Simulation summary

## Ga₂Al₅P₄Sb₃ (space group R3m, rhombohedral)
DFT (PBEsol) results
incompressibility: 67 GPa

## ScZr₄TaSi₄ (scandium zirconium tantalum silicide) (space group P4/m, tetragonal)
DFT (PBEsol) results
incompressibility: 145 GPa

## ScCu4Ga (space group F-43m)
DFT (PBEsol) results
incompressibility: 135 GPa

## YNb3Al8 (space group R3m)
DFT (PBEsol) results
incompressibility: 123 GPa

## BaAu₂P₂ (barium gold phosphide) (space group P2₁/m, monoclinic)
PET-OMat-S (machine-learned potential) results
incompressibility: 80 GPa

## Mg₃TeS₂ (space group Cmc2₁, orthorhombic)
PET-OMat-S (machine-learned potential) results
incompressibility: 47 GPa

## Ga₄PAs₂Sb (space group P4̄m2, tetragonal)
DFT (PBEsol) results
incompressibility: 68 GPa

## Mg₂ZnBN₃ (space group P6₃/mmc, hexagonal)
GAM results
incompressibility: 103 GPa

## Zn₄SnGe₃N₈ (space group P1, triclinic)
PET-MAD-S 1.6 (machine-learned potential) results
incompressibility: 170 GPa

## Cu3SbS4 (space group P-43m)
DFT (PBEsol) results
incompressibility: 82 GPa

## Y2RuNi (space group P4/mmm)
HSE06 hybrid DFT results
incompressibility: 102 GPa

## Ti-Ta-Sn compound Ti₂TaSn (space group Cmcm, orthorhombic)
PET-OMat-S (machine-learned potential) results
incompressibility: 131 GPa